Computed values

Crystal; Case; Theory; Remark; r(Al-F) [Å]; Smallest bond length d(Al–O) [Å]; Maximum Al–O bond length [Å]; Smallest r(Al–F) to the adsorbed species [Å]; Al-F bond length to adsorbate (max) [Å]
amorphous Al2O3 surface with F at an areal density of 7.2 atoms/nm²; "surface Al atom (bonded to F and 3 O, and to 2 F of the adsorbate; 3.4 Å below the adsorbate-free surface's top heavy atom) beside intact adsorbed WF6, coverage 0.90 per nm²"; r²SCAN+rVV10; "one small patch, and a learned potential made the glass; the surface is metastable, as it has a lower form; a bond of the surface opens"; 1.77; 1.80; 1.89; 1.88; 2.00